Computed values

RPBE gives H at the Σ13 (31-40)[0001] symmetric tilt grain boundary in hcp Ru (one solute atom per 0.83 nm²) (remark: the same calculation in r2SCAN missed its lab check) an E_seg at the most stable segregation site, relative to an interstitial site in bulk Ru (negative if bound) of -0.20 eV. RPBE at r2SCAN's lattice predicts that a nearest-neighbor F_O–v_Si pair in α-quartz silicon(IV) oxide (P3₂21) (charge -2, C1 symmetry, local vibrational mode: the only one, mainly a stretch of Si-F, in a phonon gap) (remark: its lab check passed, but had no case like this) has a harmonic frequency ω of 939 cm-1. rev-vdW-DF2 gives the band of the C-H stretch of CH bonded to three Si (one mode per cell) at the reacting site after the step SiH4(g) → SiH3* + H* (at an atom of a step's edge and the lower terrace's nearest (bare Si and bare C); with very narrow terraces) on otherwise H-covered 4H-SiC(000-1) with bilayer steps (A_cell = 2.6 nm²) (remark: the product may have lower forms) a harmonic frequency ω of 2934 cm-1. a collision-limit estimate on ωB97M-V//PBE0-D3(BJ) gives the gas-phase reaction ZnCl(OiPr) → ZnCl + OiPr (remark: not checked against measurements; unsure, as CCSD(T) disagrees) an upper-bound log10 k(p→∞) at 200 °C, with k in s⁻¹ of -20.0, an upper-bound log10 k(p→∞) at 300 °C, with k in s⁻¹ of -13.2 and an upper-bound log10 k(p→∞) at 400 °C, with k in s⁻¹ of -8.5. ωB97M-V with measured sublimation enthalpies and rev-vdW-DF2's formation energy of the solid predicts that the reaction 3 RhCp(CO)2(g) + 8 SiH3Cl(g) → Rh3Si4(s) + 3 CpH(g) + 4 SiCl2(g) + 6 CO(g) + 21/2 H2(g) (remark: this method missed its lab check) has a reaction enthalpy ΔH at T = 298 K of 0.83 eV. rev-vdW-DF2 predicts that S* on clean Co(0001) (1.19/nm² coverage) has a minimum S-Co distance between adsorbate S and surface Co of 2.18 Å. transition-state theory on r2SCAN+rVV10 (no better than guessing on published processes) gives the initial uptake of SiH4 with no inhibitor on Si(100)-(2×1), with one H on each dimer atom versus amorphous SiO2 with 4.1 OH per nm² (precursor at 10 Pa) (remark: this method missed its lab check on sticking probabilities; first steps on ideal surfaces, not a film's selectivity; one patch of a glass that a learned potential made; the slab has a lower form; this approach missed its lab check on selectivity) a log₁₀[r_uptake(H-terminated Si)/r_uptake(SiO₂)] at 400 °C of -6.7, a log₁₀[r_uptake(H-terminated Si)/r_uptake(SiO₂)] at 500 °C of -5.6 and a log₁₀[r_uptake(H-terminated Si)/r_uptake(SiO₂)] at 600 °C of -4.8. ωB97M-V//r2SCAN+rVV10 with a CCSD(T) cluster correction gives the reaction H2(g) + Cl* → H* + HCl(g) (exchange with a surface group; the two bonds swap partners) at a surface Si atom on chlorine-covered silicon (001)-2×1 surface with a single subsurface germanium atom immediately under the reacting site (lateral cell area of 2.36 nm²) (remark: not checked against measurements) an adsorption energy before reaction, E(adsorbed) − E(separated) of -0.04 eV, an energy of reaction between isolated reactants and isolated products of 0.71 eV, a reaction energy from separated reactants to adsorbed products, before desorption of 0.56 eV and an energy cost of desorbing the gaseous product from the surface of 0.14 eV.